Crystal, Case, Method, Remark, "H(298 K) − ΣH(free reactants, 298 K) [kJ/mol]"
the product complex of the gas-phase protolysis Pt(CH2CHCH2)2 + CH3OH → Pt(CH2CHCH2)(CH3O) + CH3CHCH2, singlet, ωB97M-V//ωB97X-D3(BJ), not checked against measurements, -9.3
intermediate of the gas-phase ligand exchange Ir(acac)(cod) + BH3 → IrH(cod) + BH2OC(CH3)(CHC(CH3)(O)), "singlet, with both the old and the new bonds; acac: acetylacetonate, cod: 1,5-cyclooctadiene", PBE0-D3(BJ)//ωB97X-D3(BJ), not checked against measurements, -106.4
the reactant complex of the gas-phase oxidative addition Co(CO)2(NO) + HI → CoHI(CO)2(NO), singlet, ωB97M-V//ωB97X-D3(BJ), not checked against measurements; spin-contaminated, -44.0
product complex of the vapor-phase ligand redistribution MoCl5 + AlH3 → MoHCl4 + AlH2Cl, in the doublet electronic state, r2SCAN-D4//ωB97X-D3(BJ) (ωB97X-V for some structures), not checked against measurements, -245.8
MoO2Cl···SiCl4 product complex formed by gas-phase abstraction from MoO2Cl2 by SiCl3, in the doublet electronic state, PBE0-D3(BJ)//ωB97X-D3(BJ), not checked against measurements, -63.8
reactant complex of the gas-phase protolysis Cu(Me-amd) + HI → CuI + HMe-amd, "singlet; HMe-amd: N,N'-dimethylacetamidine, Me-amd: N,N'-dimethylacetamidinate", r2SCAN-D4//ωB97X-D3(BJ), not checked against measurements, -150.2
intermediate in the gas-phase ligand-exchange reaction RuF5 + AlCl3 → RuClF4 + AlCl2F, "quartet, with both the old and the new bonds, off the path", ωB97M-V//ωB97X-D3(BJ), not checked against measurements; spin-contaminated, -200.0
MoI4···SiH4 precursor complex on the gas-phase oxidative-addition pathway to MoH(SiH3)I4, total spin 1, PW6B95-D3(BJ)//ωB97X-D3(BJ), not checked against measurements, -8.9